First-principles data

Task: estimate the r²SCAN result for Ni7Al6Si2 in R-3m, #166.
Answer: mass density 5.81 g/cm3, energy relative to competing phases 45 meV/atom, atomisation energy per atom 4.81 eV atom⁻¹ and DOS at the Fermi level 0.32 per eV per atom

Task: estimate the r²SCAN result for KSr3SbO6 in C2/c.
Answer: mass density 4.97 g/cm3 and atomisation energy per atom 4.84 eV atom⁻¹

Task: estimate the r²SCAN result for Ti16Os16Ir16Ga15Ge in Cm.
Answer: mass density 14.67 g/cm3, energy relative to competing phases 11 meV/atom, atomisation energy per atom 6.42 eV atom⁻¹ and DOS at the Fermi level 0.15 per eV per atom

Task: estimate the r²SCAN result for Ni5AlP in P4/mmm.
Answer: mass density 7.45 g/cm3, energy relative to competing phases -41 meV/atom, atomisation energy per atom 4.86 eV atom⁻¹ and DOS at the Fermi level 0.15 per eV per atom

Task: estimate the r2SCAN+U result for MnAlBO4 in Pnma.
Answer: mass density 4.00 g/cm3 and energy relative to competing phases -1 meV/atom

Q: What does r²SCAN give for WCoRu2 in Cmcm, #63?
A: The mass density is 13.99 g/cm3, the energy relative to competing phases is 31 meV/atom, the atomisation energy per atom is 6.33 eV atom⁻¹ and the DOS at the Fermi level is 0.65 per eV per atom.

Task: estimate the r²SCAN result for SrCaYBiO6 in P-1.
Answer: mass density 6.04 g/cm3, energy relative to competing phases 3 meV/atom and atomisation energy per atom 5.40 eV atom⁻¹

Task: estimate the r2SCAN+D4 result for B3C26N3 in R3m, #160.
Answer: mass density 2.27 g/cm3 and energy relative to competing phases 113 meV/atom

Q: What does r²SCAN give for Y6NiCuGe4 in P2/c?
A: The mass density is 5.84 g/cm3, the energy relative to competing phases is 93 meV/atom, the atomisation energy per atom is 4.83 eV atom⁻¹ and the DOS at the Fermi level is 0.63 per eV per atom.

Task: estimate the r²SCAN result for WIr in P4/mmm, #123.
Answer: mass density 20.98 g/cm3, energy relative to competing phases 6 meV/atom, atomisation energy per atom 7.84 eV atom⁻¹ and DOS at the Fermi level 0.40 per eV per atom

Task: estimate the r²SCAN result for BaYRu4As4 in P4/mmm.
Answer: mass density 7.91 g/cm3, energy relative to competing phases 46 meV/atom, atomisation energy per atom 5.07 eV atom⁻¹ and DOS at the Fermi level 0.47 per eV per atom

Q: What does r2SCAN+rVV10 give for RhPd3Bi8 in R-3, #148?
A: The mass density is 11.51 g/cm3, the energy relative to competing phases is 37 meV/atom, the atomisation energy per atom is 3.48 eV atom⁻¹ and the DOS at the Fermi level is 0.39 per eV per atom.

Task: estimate the GGA-PBEsol result for KCu5Si3 in Cmcm, #63.
Answer: mass density 5.31 g/cm3, energy relative to competing phases 72 meV/atom and DOS at the Fermi level 0.32 per eV per atom

Q: What does r²SCAN give for Sr3PtHfSnO9 in P2_1/c, #14?
A: The mass density is 7.61 g/cm3, the energy relative to competing phases is 12 meV/atom and the atomisation energy per atom is 5.70 eV atom⁻¹.

Q: What does r2SCAN+rVV10 give for Cs2Cd3TeS3 in Pna2_1, #33?
A: The mass density is 4.88 g/cm3, the energy relative to competing phases is 17 meV/atom and the atomisation energy per atom is 2.92 eV atom⁻¹.

Q: What does r²SCAN give for ZrTa2Si2C2 in R-3m, #166?
A: The mass density is 9.17 g/cm3, the energy relative to competing phases is 206 meV/atom, the atomisation energy per atom is 7.12 eV atom⁻¹ and the DOS at the Fermi level is 0.27 per eV per atom.

Experimentally, Bi12SiO20 (I23) has a density of 9.2 g/cm³ (sillenite).
Q: What does r²SCAN give for sillenite bismuth silicon oxide?
A: The mass density is 9.08 g/cm3, the energy relative to competing phases is -13 meV/atom and the atomisation energy per atom is 4.16 eV atom⁻¹.

Task: estimate the r²SCAN result for MgPd4 in Cmmm.
Answer: mass density 9.90 g/cm3, energy relative to competing phases 2 meV/atom, atomisation energy per atom 4.01 eV atom⁻¹ and DOS at the Fermi level 1.01 per eV per atom

Task: estimate the r²SCAN result for W8CoAl in Cmmm, #65.
Answer: mass density 16.91 g/cm3, energy relative to competing phases 119 meV/atom, atomisation energy per atom 7.20 eV atom⁻¹ and DOS at the Fermi level 0.29 per eV per atom

Task: estimate the r²SCAN result for Cu2ZnSnSe2S2 in Fmm2, #42.
Answer: mass density 5.17 g/cm3, energy relative to competing phases 21 meV/atom and atomisation energy per atom 3.45 eV atom⁻¹

Q: What does r²SCAN give for Li2Zn3S4 in P-42m, #111?
A: The mass density is 3.43 g/cm3, the energy relative to competing phases is 70 meV/atom and the atomisation energy per atom is 3.24 eV atom⁻¹.

Task: estimate the r2SCAN+U result for BeCo2Al6O12 in R-3m, #166.
Answer: mass density 4.19 g/cm3 and energy relative to competing phases 28 meV/atom

Task: estimate the r2SCAN+rVV10 result for Ba32Ga12O in P1, #1.
Answer: mass density 4.69 g/cm3, energy relative to competing phases 15 meV/atom, atomisation energy per atom 2.84 eV atom⁻¹ and DOS at the Fermi level 0.52 per eV per atom

Task: estimate the r²SCAN result for K4RuSb3F24 in Pmmm, #47.
Answer: mass density 3.41 g/cm3, energy relative to competing phases 4 meV/atom and atomisation energy per atom 3.84 eV atom⁻¹

Task: estimate the r²SCAN result for K3Cu3W2S7 in P2_1, #4.
Answer: mass density 3.86 g/cm3, energy relative to competing phases 37 meV/atom and atomisation energy per atom 4.25 eV atom⁻¹

Q: What does r2SCAN+rVV10 give for WZnGa2 in I4/mmm, #139?
A: The mass density is 11.20 g/cm3, the energy relative to competing phases is 64 meV/atom, the atomisation energy per atom is 4.02 eV atom⁻¹ and the DOS at the Fermi level is 0.08 per eV per atom.

Q: What does r²SCAN give for TaPd3Pt4 in I4/mmm, #139?
A: The mass density is 17.36 g/cm3, the energy relative to competing phases is 3 meV/atom, the atomisation energy per atom is 5.79 eV atom⁻¹ and the DOS at the Fermi level is 0.61 per eV per atom.

Task: estimate the r2SCAN+U result for TiV2MoO10 in P21.
Answer: mass density 3.17 g/cm3 and energy relative to competing phases 39 meV/atom

Task: estimate the r²SCAN result for CaTiTeO6 in Pna2_1, #33.
Answer: mass density 4.87 g/cm3, energy relative to competing phases -30 meV/atom and atomisation energy per atom 5.35 eV atom⁻¹

Q: What does r2SCAN+rVV10 give for InTe2 in I4/mcm, #140?
A: The mass density is 6.63 g/cm3, the energy relative to competing phases is 234 meV/atom, the atomisation energy per atom is 2.67 eV atom⁻¹ and the DOS at the Fermi level is 0.74 per eV per atom.

Task: estimate the r²SCAN result for Ti3Au2B4 in P-3m1, #164.
Answer: mass density 9.30 g/cm3, energy relative to competing phases 77 meV/atom, atomisation energy per atom 5.90 eV atom⁻¹ and DOS at the Fermi level 0.34 per eV per atom

Task: estimate the r2SCAN+rVV10 result for CuMgZn8S9I in Pmc2_1, #26.
Answer: mass density 4.13 g/cm3 and atomisation energy per atom 3.34 eV atom⁻¹